Relaxed structures from a DFT study of Hf (P63/mmc); in tension along [2-1-10]

They can include metastable forms, forms that only their symmetry keeps from distorting, and reference structures, such as a clean host or a free molecule. Many lattices were held, and may come from another functional.

The crystal (Hf), relaxed in r2SCAN with its tensile strain held at 1% and its other strains free:
{"group": "Cmcm", "cell": {"a": 3.226, "b": 5.516, "c": 5.024}, "sites": [["Hf", "4c", 0, 0.1681, 0.25]]}

The crystal (Hf), relaxed in r2SCAN with its tensile strain held at 2.5% and its other strains free:
{"group": "Cmcm", "cell": {"a": 3.274, "b": 5.49, "c": 5.007}, "sites": [["Hf", "4c", 0, 0.1706, 0.25]]}

The crystal (Hf), relaxed in r2SCAN with its tensile strain held at 5% and its other strains free:
{"group": "Cmcm", "cell": {"a": 3.354, "b": 5.441, "c": 4.974}, "sites": [["Hf", "4c", 0, 0.1746, 0.25]]}

The crystal (Hf), relaxed in r2SCAN with its tensile strain held at 7.5% and its other strains free:
{"group": "Cmcm", "cell": {"a": 3.434, "b": 5.381, "c": 4.925}, "sites": [["Hf", "4c", 0, 0.1793, 0.25]]}

The crystal (Hf), relaxed in r2SCAN with its tensile strain held at 6.25% and its other strains free:
{"group": "Cmcm", "cell": {"a": 3.394, "b": 5.413, "c": 4.953}, "sites": [["Hf", "4c", 0, 0.1769, 0.75]]}

The crystal (Hf), relaxed in r2SCAN with its tensile strain held at 10% and its other strains free:
{"group": "Cmcm", "cell": {"a": 3.513, "b": 5.311, "c": 4.859}, "sites": [["Hf", "4c", 0, 0.184, 0.25]]}

The crystal (Hf), relaxed in r2SCAN with its tensile strain held at 8.75% and its other strains free:
{"group": "Cmcm", "cell": {"a": 3.474, "b": 5.347, "c": 4.892}, "sites": [["Hf", "4c", 0, 0.1818, 0.25]]}

The crystal (Hf), relaxed in r2SCAN with its tensile strain held at 8.12% and its other strains free:
{"group": "Cmcm", "cell": {"a": 3.453, "b": 5.364, "c": 4.909}, "sites": [["Hf", "4c", 0, 0.1807, 0.75]]}

The crystal (Hf), relaxed in r2SCAN with its tensile strain held at 6.94% and its other strains free:
{"group": "Cmcm", "cell": {"a": 3.416, "b": 5.395, "c": 4.939}, "sites": [["Hf", "4c", 0, 0.1782, 0.25]]}

The crystal (Hf), relaxed in PBEsol with its tensile strain held at 1% and its other strains free:
{"group": "Cmcm", "cell": {"a": 3.19, "b": 5.456, "c": 4.981}, "sites": [["Hf", "4c", 0, 0.1679, 0.25]]}

The crystal (Hf), relaxed in PBEsol with its tensile strain held at 2.5% and its other strains free:
{"group": "Cmcm", "cell": {"a": 3.238, "b": 5.429, "c": 4.962}, "sites": [["Hf", "4c", 0, 0.1702, 0.25]]}

The crystal (Hf), relaxed in PBEsol with its tensile strain held at 5% and its other strains free:
{"group": "Cmcm", "cell": {"a": 3.317, "b": 5.376, "c": 4.925}, "sites": [["Hf", "4c", 0, 0.1744, 0.25]]}

The crystal (Hf), relaxed in PBEsol with its tensile strain held at 7.5% and its other strains free:
{"group": "Cmcm", "cell": {"a": 3.396, "b": 5.311, "c": 4.865}, "sites": [["Hf", "4c", 0, 0.179, 0.25]]}

The crystal (Hf), relaxed in PBEsol with its tensile strain held at 3.75% and its other strains free:
{"group": "Cmcm", "cell": {"a": 3.277, "b": 5.405, "c": 4.945}, "sites": [["Hf", "4c", 0, 0.3278, 0.25]]}

The crystal (Hf), relaxed in PBEsol with its tensile strain held at 4.37% and its other strains free:
{"group": "Cmcm", "cell": {"a": 3.297, "b": 5.391, "c": 4.935}, "sites": [["Hf", "4c", 0, 0.1733, 0.25]]}

The crystal (Hf), relaxed in PBEsol with its tensile strain held at 6.77% and its other strains free:
{"group": "Cmcm", "cell": {"a": 3.373, "b": 5.328, "c": 4.883}, "sites": [["Hf", "4c", 0, 0.3221, 0.25]]}

The crystal (Hf), relaxed in PBEsol with its tensile strain held at 6.03% and its other strains free:
{"group": "Cmcm", "cell": {"a": 3.349, "b": 5.348, "c": 4.902}, "sites": [["Hf", "4c", 0, 0.1765, 0.25]]}

The crystal (Hf), relaxed in RPBE with its tensile strain held at 1% and its other strains free:
{"group": "Cmcm", "cell": {"a": 3.263, "b": 5.581, "c": 5.092}, "sites": [["Hf", "4c", 0, 0.168, 0.75]]}

The crystal (Hf), relaxed in RPBE with its tensile strain held at 2.5% and its other strains free:
{"group": "Cmcm", "cell": {"a": 3.312, "b": 5.554, "c": 5.074}, "sites": [["Hf", "4c", 0, 0.3298, 0.25]]}

The crystal (Hf), relaxed in RPBE with its tensile strain held at 5% and its other strains free:
{"group": "Cmcm", "cell": {"a": 3.392, "b": 5.503, "c": 5.04}, "sites": [["Hf", "4c", 0, 0.1741, 0.25]]}

The crystal (Hf), relaxed in RPBE with its tensile strain held at 7.5% and its other strains free:
{"group": "Cmcm", "cell": {"a": 3.473, "b": 5.441, "c": 4.989}, "sites": [["Hf", "4c", 0, 0.1786, 0.25]]}

The crystal (Hf), relaxed in RPBE with its tensile strain held at 6.25% and its other strains free:
{"group": "Cmcm", "cell": {"a": 3.433, "b": 5.473, "c": 5.016}, "sites": [["Hf", "4c", 0, 0.1763, 0.25]]}

The crystal (Hf), relaxed in RPBE with its tensile strain held at 10% and its other strains free:
{"group": "Cmcm", "cell": {"a": 3.554, "b": 5.371, "c": 4.926}, "sites": [["Hf", "4c", 0, 0.183, 0.75]]}

The crystal (Hf), relaxed in RPBE with its tensile strain held at 6.78% and its other strains free:
{"group": "Cmcm", "cell": {"a": 3.45, "b": 5.459, "c": 5.005}, "sites": [["Hf", "4c", 0, 0.1773, 0.75]]}
